{"formula": "Sc4GaN5", "sg": "#12", "xc": "DFT (LDA)", "theoretical electronic band gap [eV]": 0.31}